r²SCAN gives orthorhombic Ca2BiVO6 (Cmc21) (remark: without LO-TO splitting) a highest optical phonon frequency at Γ of 859 cm-1.

r2SCAN+rVV10 predicts that AgGaTe2 (I-42d) (remark: without LO-TO splitting) has a highest optical phonon frequency at Γ of 205 cm-1.

r²SCAN predicts that triclinic Li2ZnW2O8 (P-1) (remark: without LO-TO splitting) has a highest optical phonon frequency at Γ of 914 cm-1.

r²SCAN predicts that trigonal BaSb2O6 (P-31m) (remark: without LO-TO splitting) has a highest optical phonon frequency at Γ of 661 cm-1.

r2SCAN+rVV10 gives hexagonal BaSnSeS (P63mc) (remark: without LO-TO splitting) a highest optical phonon frequency at Γ of 334 cm-1.

r2SCAN+rVV10 predicts that triclinic YPSe2S2 (P-1) (remark: without LO-TO splitting) has a highest optical phonon frequency at Γ of 535 cm-1.

r2SCAN+U predicts that Ni2GaSbO6 (R3) (remark: without LO-TO splitting) has a highest optical phonon frequency at Γ of 705 cm-1.

r2SCAN+U predicts that tetragonal CaFeSn2O6 (P42/nmc) (remark: without LO-TO splitting) has a highest optical phonon frequency at Γ of 713 cm-1.

r2SCAN+rVV10 predicts that orthorhombic LiSb2F7 (Pnma) (remark: without LO-TO splitting) has a highest optical phonon frequency at Γ of 617 cm-1.

r²SCAN gives tetragonal Cs2MgH4 (I4/mmm) (remark: without LO-TO splitting) a highest optical phonon frequency at Γ of 1051 cm-1.

r²SCAN gives orthorhombic LiMg2ReN4 (Pmn21) (remark: without LO-TO splitting) a highest optical phonon frequency at Γ of 973 cm-1.

r²SCAN predicts that rhombohedral Na3VO3S (R3c) (remark: without LO-TO splitting) has a highest optical phonon frequency at Γ of 885 cm-1.

r2SCAN+U predicts that monoclinic SrMn2F6 (C2/m) (remark: without LO-TO splitting) has a highest optical phonon frequency at Γ of 440 cm-1.

r²SCAN predicts that zinc-blende BeO (remark: without LO-TO splitting) has a highest optical phonon frequency at Γ of 727 cm-1. Measurements on BeO (bromellite, P63mc) find a highest zone-centre phonon of 1097 cm⁻¹ (Raman).

r²SCAN predicts that PbZr3O7 (P21/m) (remark: has imaginary modes; without LO-TO splitting) has a highest optical phonon frequency at Γ of 800 cm-1.

r²SCAN gives monoclinic KErW2O8 (C2/c) (remark: without LO-TO splitting) a highest optical phonon frequency at Γ of 941 cm-1.